- orthorhombic bismuth tungsten oxide (space group Cmce, no. 64): GGA-PBEsol density 9.603 g/cm3, average nearest-neighbor distance ⟨dNN⟩ 2.052 Å, cell length a 5.369 Å, lattice parameter b 16.66 Å, unit-cell edge length c 5.396 Å, average nearest-neighbor distance at the 6-coordinate W site 1.916 Å [lab value: Bi2WO6 (Pca21): density 9.5 g/cm³]
- B2 nickel monoaluminide, +0.8% biaxial strain in the (110) plane: GGA-PBEsol density 6.001 g/cm3, average nearest-neighbor distance ⟨dNN⟩ 2.477 Å, distance from aluminum to the closest atom in its first coordination shell 2.477 Å, longest Al bond length in the first coordination shell 2.499 Å, out-of-plane strain normal to (110) -0.545 % [lab value: unstrained NiAl (Pm-3m): density 5.86 g/cm³]
- zinc-blende gallium bismide, +1.6% uniaxial strain along [001]: r²SCAN density 7.178 g/cm3, average nearest-neighbor distance ⟨dNN⟩ 2.757 Å, distance from bismuth to the closest atom in its first coordination shell 2.757 Å, longest Bi bond length in the first coordination shell 2.757 Å, mean transverse strain ε_trans -0.523 %
- SrMgOsO4 (space group I4mm): GGA-PBEsol density 6.922 g/cm3, average nearest-neighbor distance ⟨dNN⟩ 1.989 Å, cell length a 3.815 Å, unit-cell edge length c 12.07 Å, average distance from the Mg site to its first coordination shell 1.972 Å
- rock-salt cadmium(II) telluride: GGA-PBEsol density 7.442 g/cm3, average nearest-neighbor distance ⟨dNN⟩ 2.991 Å, cell length a 5.983 Å, average nearest-neighbor distance at the 6-coordinate Cd site 2.992 Å [lab value: CdTe (sphalerite, F-43m): density 5867 kg/m³]
- trigonal CsLiSO (space group P3m1, no. 156): GGA-PBE density 2.982 g/cm3, average nearest-neighbor distance ⟨dNN⟩ 2.166 Å, cell length a 4.840 Å, unit-cell edge length c 10.31 Å, average distance from the Cs site to its first coordination shell 3.231 Å
- monoclinic CrPtS₄ (space group P2/m, no. 10): rev-vdW-DF2 density 5.944 g/cm3, average nearest-neighbor distance ⟨dNN⟩ 2.369 Å, cell length a 5.002 Å, lattice parameter b 3.498 Å, unit-cell edge length c 5.992 Å, β (conventional cell) 90.33 °
- cubic SnSi₂ (space group Fm3̄m, no. 225): GGA-PBE density 4.124 g/cm3, average nearest-neighbor distance ⟨dNN⟩ 2.838 Å, cell length a 6.555 Å, d_min(Sn–any atom) 2.838 Å
- rock-salt hafnium(IV) carbide (space group Fm3̄m, no. 225), -0.8% biaxial strain in the (001) plane: GGA-PBE density 12.77 g/cm3, average nearest-neighbor distance ⟨dNN⟩ 2.305 Å, distance from hafnium to the closest atom in its first coordination shell 2.305 Å, longest Hf bond length in the first coordination shell 2.332 Å, out-of-plane strain normal to (001) 0.351 % [lab value: unstrained HfC (NaCl type, Fm-3m): density 12.52 g/cm³ (X-ray)]
- cubic Co₃RhAl₄ (space group Im3̄m, no. 229), -1.5% biaxial strain in the (110) plane: GGA-PBE density 6.764 g/cm3, average nearest-neighbor distance ⟨dNN⟩ 2.471 Å, distance from aluminum to the closest atom in its first coordination shell 2.471 Å, longest Al bond length in the first coordination shell 2.511 Å, out-of-plane strain normal to (110) 0.894 %
- cubic barium metatitanate (space group Pm3̄m, no. 221): GGA-PBE density 5.930 g/cm3, average nearest-neighbor distance ⟨dNN⟩ 2.180 Å, cell length a 4.027 Å, average nearest-neighbor distance at the 12-coordinate Ba site 2.848 Å [lab value: density 6.02 g/cm³ (cubic), a = 3.98 Å (perovskite (E2_1), indexed as cubic perovskite type)]
- rhombohedral In₃Ga₄N₂As₅ (space group R3m, no. 160): r²SCAN density 5.653 g/cm3, average nearest-neighbor distance ⟨dNN⟩ 2.300 Å, cell length a 3.921 Å, unit-cell edge length c 67.92 Å, average nearest-neighbor distance at the 4-coordinate N site 2.230 Å